DFT results

binary-encounter-Bethe (BEB) theory on Hartree-Fock orbitals with an ωB97M-V threshold gives gaseous Ta(OEt)5 (name: pentaethoxotantalum) (remark: not checked against measurements; Hartree-Fock's electronic state may differ from DFT's) a peak total electron-impact ionization cross section of 37.6 Å² and an electron energy at the peak of the ionization cross section of 83 eV.
binary-encounter-Bethe (BEB) theory on Hartree-Fock orbitals with an ωB97M-V threshold predicts that gaseous MoEtCl3 (name: trichloro(ethyl)molybdenum) (remark: not checked against measurements; Hartree-Fock's electronic state may differ from DFT's) has a peak total electron-impact ionization cross section of 18.6 Å² and an electron energy at the peak of the ionization cross section of 74 eV.
binary-encounter-Bethe (BEB) theory on Hartree-Fock orbitals with an ωB97M-V threshold gives gaseous ReO2 (name: rhenium dioxide) (remark: not checked against measurements; Hartree-Fock's electronic state may differ from DFT's) a peak total electron-impact ionization cross section of 6.78 Å² and an electron energy at the peak of the ionization cross section of 91 eV.
binary-encounter-Bethe (BEB) theory on Hartree-Fock orbitals with an ωB97M-V threshold predicts that gaseous TaH2F2 (name: difluorodihydridotantalum) (remark: not checked against measurements; Hartree-Fock's electronic state may differ from DFT's) has a peak total electron-impact ionization cross section of 6.86 Å² and an electron energy at the peak of the ionization cross section of 88 eV.
binary-encounter-Bethe (BEB) theory on Hartree-Fock orbitals with an ωB97M-V threshold gives gaseous Al(OAc)3 (name: tris(acetato)aluminium) (remark: not checked against measurements) a peak total electron-impact ionization cross section of 21.9 Å² and an electron energy at the peak of the ionization cross section of 92 eV.
binary-encounter-Bethe (BEB) theory on Hartree-Fock orbitals with an ωB97M-V threshold gives gaseous NbOBr2 (name: dibromooxoniobium) (remark: not checked against measurements; Hartree-Fock's electronic state may differ from DFT's) a peak total electron-impact ionization cross section of 12.6 Å² and an electron energy at the peak of the ionization cross section of 70 eV.
binary-encounter-Bethe (BEB) theory on Hartree-Fock orbitals with an ωB97M-V threshold gives gaseous V(NEtMe)3 (name: tris(ethylmethylamido)vanadium) (remark: not checked against measurements; its ionization threshold is unsure; Hartree-Fock's electronic state may differ from DFT's) a peak total electron-impact ionization cross section of 34.4 Å² and an electron energy at the peak of the ionization cross section of 77 eV.
binary-encounter-Bethe (BEB) theory on Hartree-Fock orbitals with an ωB97M-V threshold predicts that gaseous InMe2(OH) (name: hydroxodimethylindium) (remark: not checked against measurements) has a peak total electron-impact ionization cross section of 11.6 Å² and an electron energy at the peak of the ionization cross section of 81 eV.